DFT results

crystal & symmetry & case & method & remark & result & lab value \\
\hline
Si–C scission (cluster: Si(OH)F$_{2}$-CH$_{3}$, model for: low-k OSG, etchant: aq. HF$_{2}$⁻) & - & 3 further explicit waters, etchant at 1 mol/L, associative path & PBE0-D3(BJ)/SMD//B3LYP-D4 & this method missed its lab check; B3LYP-D4 and ωB97M-V disagree, so the saddle may be misplaced & ΔG‡ at 25 °C (maximum rise in G from the reactants or any prior minimum) 128.2 kJ mol⁻¹; log10 of the reaction rate per bond in 1/s from the Eyring equation at 25 °C with 1 M etchant -9.7 & - \\
Ru & P6$_{3}$/mmc & (2$\bar{1}$$\bar{1}$0) face, unreconstructed, terrace ending in a close pair of planes, vicinal to (10-10), second lowest-energy edge termination in PBEsol, whose least coordinated atom is Ru with 5 neighbours & r²SCAN+rVV10 on rescaled PBEsol geometries & not checked against measurements & γ$_{surf}$ 4.07 J/m2 & - \\
the reaction CH2CHCH* → C2H2* + CH2* on Cu(111) & - & - & r²SCAN+rVV10//rev-vdW-DF2 & the same calculation in rev-vdW-DF2 missed its lab check & transition-state energy relative to the adsorbed reactant 1.47 eV & - \\
Zn on In's site near the interface of amorphous Al2O3 on bixbyite In2O3(001) & - & 3.9 Å into the bixbyite In2O3 from interface 1 & TASK & one site in one model; the same calculation in HSE06 missed its lab check & ε(+1/-1) relative to the valence band maximum of bixbyite In$_{2}$O$_{3}$ 0.04 eV & - \\
NiSi & Pnma & (001) face, outer planes as cut: Ni/Si/Si/Ni at depths of 0.0/0.6/1.5/2.1 Å, axes: 5.2 × 3.4 × 5.6 Å & r²SCAN+rVV10//rev-vdW-DF2 & not checked against measurements & electron work function 4.44 eV & NiSi (Pnma): work function = 4.84 eV \\
H$_{3}$O⁺-mediated Hf–O bond hydrolysis in Hf(OH)$_{2}$F–OHf(OH)$_{3}$ (HfO$_{2}$ cluster model) in aqueous solution & - & 3 further explicit waters, etchant at 1 mol/L, hydrolysis & ωB97M-V/SMD//B3LYP-D4 & this method missed its lab check; includes the metal's uptake of water; the metal may hold too few waters; forms with a further bridge, which can be much lower, were left out & ΔE$_{el}$(separated reactants → reactant complex) -214.4 kJ mol⁻¹; ΔE$_{elec}$(TS, Hf–O cleavage) vs. separated reactants -153.7 kJ mol⁻¹; E$_{el}$(product complex) − E$_{el}$(separated reactants) -166.6 kJ mol⁻¹ & - \\
non-crystalline Al$_{2}$O$_{3}$ with 7.2 surface OH groups per square nanometer & - & (2,4-dimethylpentadienyl)(ethylcyclopentadienyl)ruthenium adsorbed, 1.11 nm² cell, gas at 10 Pa & transition-state theory on rev-vdW-DF2//r²SCAN+rVV10 & not checked against measurements; one patch of a glass that a learned potential made; the slab has a lower form & log₁₀ of the equilibrium fractional surface coverage of the undissociated molecule at 250 °C, reactions excluded -4.7 & - \\
second transition state in the aqueous oxidation of the Si-Sn bond of Si(OH)3-SnH3 (a cluster model of SiGeSn) by peracetic acid & - & 3 further explicit waters, etchant at 1 mol/L, multistep oxidation; at this point: Si-Sn breaks and H transfer & ωB97M-V/SMD//B3LYP-D4 & - & Wiberg bond index (WBI) for the Si-Sn bond to the departing group 0.37; q$_{IAO}$(central Si) 1.79 e; leaving-tin IAO charge -0.08 e & - \\
elementary step WO(CH$_{3}$)F$_{3}$* + H* → WOF$_{3}$* + CH$_{4}$* on W(110) & - & - & optB88-vdW//rev-vdW-DF2 & this method puts whole depositions too far uphill & reaction energy with each species adsorbed separately -0.33 eV & - \\
Si & Fd-3m & interstitial F at the 30° Shockley partial, Burgers vector 1/6⟨112⟩, line along ⟨110⟩, glide plane (111), core structure: glide set, with its core atoms paired along the line, one defect per 15.4 Å of line & r²SCAN & - & shortest bond length of F at the dislocation core in the -1 charge state 1.75 Å; Löwdin charge on F at the dislocation core in charge state -1 -0.54 e; distance r from the core center, most stable site, charge state -1 0.4 Å; excess Voronoi volume of its most stable site in the clean dislocation core, for charge state -1 4.5 % & - \\
Al & Fm-3m & Ge on Al's site at the top of the slip by 1/6[11-2] on (111) & PBEsol on r²SCAN geometries & not checked against measurements & segregation energy at the site closest to the fault plane (negative = bound) -0.095 eV & - \\
the second intermediate in the aqueous cleavage of the Si-N bond of Si(OH)F2-NHSiH3 (a cluster model of silicon nitride) by HF with H3O⁺ & - & 3 further explicit waters, etchant at 1 mol/L, its parts already together, associative path; at this point: adduct & B3LYP-D4/C-PCM & - & length of the Si–N bond to the leaving group 1.956 Å & - \\
Ir & Fm$\bar{3}$m & free-standing (100) slab, 1.16 nm thick,, 6 atomic layers, with 6.7 O atoms/nm² adsorbed in an ordered layer on the top face, 300 K, current along [011] & r²SCAN & not checked against measurements & ballistic conductance per unit width for a Fermi level shift of -0.2 eV 18.6 G₀/nm; ballistic conductance per unit width for a Fermi level shift of -0.1 eV 18.1 G₀/nm; ballistic conductance per unit width for a Fermi level shift of +0.1 eV 19.5 G₀/nm; ballistic conductance per unit width for a Fermi level shift of +0.2 eV 18.3 G₀/nm & - \\
alpha-quartz SiO$_{2}$ & P3$_{2}$21 & nitrogen incorporated on the oxygen sublattice next to an interstitial fluorine atom, charge -1, spin 1/2, about C1 symmetry, nucleus: O with 2 Si at 1.60 to 1.63 Å, 2.74 Å from the atom with the most spin & HSE06 & - & ¹⁷O A$_{iso}$ -0.12 MHz; ¹⁷O anisotropic hfi parameter (A∥ − a)/2 -1.50 MHz; quadrupolar coupling constant χ of oxygen-17 -5.27 MHz; EFG asymmetry (V$_{xx}$ − V$_{yy}$)/V$_{zz}$ 0.20; integrated spin magnetization in the atom's Voronoi volume 0.007 electrons; net p-electron spin within the atom's projector augmented-wave sphere 0.006 electrons & - \\
substitutional hydrogen at the O site in the 180° polarization domain wall lying on (010) in Pca2_1 HfO$_{2}$ & - & with the tetragonal pattern kept and the polar layers in register, charge +1, defect at (0.25, 0.25, 0.25) of the non-polar parent's cell, 4-fold O site, one defect per 53 Å² of wall & r²SCAN+rVV10 & - & d$_{min}$(H) at the lowest-energy domain-wall site 2.02 Å; Q$_{B}$(H), lowest-energy site at the wall -0.64 e; shortest hydrogen bond in the energetically preferred domain 2.10 Å; Bader atomic charge of H in the domain where it is most stable -0.65 e & - \\
gaseous IrO2I2 & - & name: diiododioxoiridium & r²SCAN-D4//ωB97X-D3(BJ) & not checked against measurements & AIE (cation rearranges) 8.93 eV; adiabatic electron affinity (EA_a) 3.74 eV & - \\
monoclinic HfO$_{2}$ & - & silver incorporated on the hafnium sublattice, charge -1, atom: Ag with 4 O at 1.96 to 2.04 Å, part of the defect & r²SCAN ΔSCF & such values missed their lab check, which had only other elements & initial-state component of the Ag 3d XPS chemical shift, referenced to silver substituting for hafnium in the -3 charge state 6.18 eV & - \\
an O vacancy near the interface of amorphous SiO2 on amorphous InGaZnO4 (model 2) & - & 2.1 Å into the amorphous InGaZnO4 from interface 2 & HISS & one site in one model; one charge is only metastable; the glass itself may hold the carrier; a lower structure may be missing; the same calculation in HSE06 missed its lab check & trap energy E$_{T}$ − E$_{V}$ for the +2/0 transition, with respect to the a-InGaZnO$_{4}$ valence band 4.12 eV & - \\
AuAl & P21/m & - & PBEsol + Boltzmann transport & the same calculation in r2SCAN missed its lab check & electron–phonon-limited resistivity ρ$_{xx}$(295 K) along a 15.7 μΩ·cm; ρ$_{yy}$ at 295 K (phonon-limited, along b) 12.9 μΩ·cm; phonon-limited resistivity at 295 K, zz component 7.19 μΩ·cm; ρ$_{xz}$ at 295 K (phonon-limited) 1.06 μΩ·cm; direction-averaged phonon-limited resistivity at 295 K 10.6 μΩ·cm & - \\
ZnInGaO$_{4}$ & R3m & tungsten incorporated on the gallium sublattice, ordered model, charge +3, no free-carrier scattering, 1e20 defects/cm³, averaged over directions & HSE06 (partly with r²SCAN force constants) + T-matrix and Boltzmann transport & the same calculation in r2SCAN missed its lab check on dopants that give free carriers; the defect's scattering is probably a little low; the real, disordered material conducts heat much less well & κ$_{L}$ (300 K, defect IFC perturbation only) 20.0 W m⁻¹ K⁻¹ & - \\
intermediate of the gas-phase silylation Ru(EtCp)2 + SiH4 → Ru(EtCp)(SiH3) + EtCpH & - & singlet, whose only reacting bonds are the old Ru-C and the new Ru-Si; EtCpH: 1-ethylcyclopentadiene & ωB97M-V//ωB97X-D3(BJ) & not checked against measurements & ΔH_298 with respect to the isolated reactants 111.4 kJ mol⁻¹ & - \\
SiH$_{2}$(ads) → SiH(ads) + H(ads) on Si-terminated RhSi(011) (MnP type, axes b < a < c) & - & - & harmonic transition-state theory on RPBE//rev-vdW-DF2 & the saddle has no imaginary mode on a rigid slab & base-10 logarithm of the forward reaction rate constant in s⁻¹ at 200 °C 9.2; base-10 logarithm of the forward reaction rate constant in s⁻¹ at 300 °C 9.8; base-10 logarithm of the forward reaction rate constant in s⁻¹ at 400 °C 10.2; log10 of the backward rate constant in site⁻¹ s⁻¹ at 300 °C and unit coverages 8.7 & - \\
P impurity in the Σ19 (116)[1$\bar{1}$0] symmetric tilt boundary of bcc molybdenum & - & substituting for Mo, 3.27 solute atoms per nm² & PBEsol + Landauer transport & the same calculation in r2SCAN missed its lab check on pure metals' clean boundaries; may not be converged & Δγ$_{GB}$ (specific resistance change from the clean GB) 0.138 fΩ m²; RA product 0.958 fΩ m²; mean electron reflection probability 55.0 %; Landauer conductance per unit area 0.5739 ×10¹⁵ S/m² & - \\
reaction of water with SiH$_{2}$(SiH$_{3}$)-Br (a cluster model for silicon previously etched with a halogen) that breaks the Si-Br bond in aqueous solution & - & 3 further explicit waters, in pure water, associative path & DLPNO-CCSD(T)/CBS//B3LYP-D4 plus ωB97M-V/SMD solvation & this method missed its lab check; rough, as its top isn't a saddle & ΔG‡ at 25 °C (maximum rise in G from the reactants or any prior minimum) 26.9 kJ mol⁻¹; per-bond log10 TST rate (rate in s⁻¹) in water alone at T = 25 °C 8.1 & - \\